compound & symmetry & case & theory & remark & result & measured \\
\hline
BaCaLuAsO$_6$ & P4/nmm & - & DFT (PBE) & doubtful & m$_h$* (harmonic average over directions) 1.305 mₑ & - \\
OsSbSe & P2$_1$/c & +0.8% biaxial strain in the (001) plane & DFT (PBEsol) & doubtful & m$_h$* (harmonic average over directions) 0.807 mₑ & - \\
MgPbO2 & P4/nmm & - & DFT (PBE) & - & m$_h$* (harmonic average over directions) 1.028 mₑ & - \\
PbMg$_3$S$_4$ & R3m & at 2 GPa & r2SCAN meta-GGA & doubtful & m$_h$* (harmonic average over directions) 2.161 mₑ & - \\
Sc$_2$In$_2$Al$_3$N$_7$ & R3m & +3% biaxial strain in the (0001) plane & DFT-LDA & - & m$_h$* (harmonic average over directions) 0.635 mₑ & - \\
GaAl$_4$P$_5$ & Imm2 & -1% uniaxial strain along [010] & LAK & - & m$_h$* (harmonic average over directions) 0.364 mₑ & - \\
Sc2Ge2O5 & P-3m1 & - & DFT-LDA & doubtful & m$_h$* (harmonic average over directions) 1.835 mₑ & - \\
GaAlS3 & Cm & - & DFT (PBEsol) & doubtful & m$_h$* (harmonic average over directions) 0.878 mₑ & - \\
Ge$_4$Se$_3$Te & P4mm & - & rev-vdW-DF2 & - & m$_h$* (harmonic average over directions) 0.101 mₑ & - \\
perovskite potassium zinc trifluoride & - & +2% uniaxial strain along [001], other dimensions held & DFT (PBEsol) & doubtful & m$_h$* (harmonic average over directions) 1.100 mₑ & - \\
Ge$_5$SiN$_8$ & I$\bar{4}$ & +1% biaxial strain in the (001) plane & PBE+D3(BJ) & doubtful & m$_h$* (harmonic average over directions) 1.481 mₑ & - \\
4H-germanium carbide & - & +2% biaxial strain in the (0001) plane, other dimensions held & DFT (PBEsol) & - & m$_h$* (harmonic average over directions) 0.389 mₑ; energy relative to the unstrained structure 13.62 meV per atom; mean in-plane stress σ$_∥$ (positive = tensile) 9.057 GPa & - \\
alpha-beryllium dichloride & - & +1.2% biaxial strain in the (001) plane & rVV10 & - & m$_h$* (harmonic average over directions) 2.898 mₑ; energy relative to the unstrained structure 0.264 meV per atom; mean in-plane stress σ$_∥$ (positive = tensile) 0.312 GPa & - \\
Hg$_{11}$Ga$_4$P$_4$Cl$_{16}$ & C2/m & -1% uniaxial strain along [001] & r2SCAN+D4 & doubtful & m$_h$* (harmonic average over directions) 7.688 mₑ & - \\
Mg$_2$SnSiO$_6$ & R3 & - & r2SCAN meta-GGA & doubtful & m$_h$* (harmonic average over directions) 2.086 mₑ & - \\
Cu2O & Pn-3m & +1% uniaxial strain along [110] & DFT (PBEsol) & - & m$_h$* (harmonic average over directions) 0.355 mₑ; energy relative to the unstrained structure 0.021 meV per atom; uniaxial stress σ (positive in tension) 0.086 GPa & unstrained Cu2O (Pn-3m): hole mass = 0.58 m_e (cyclotron resonance) \\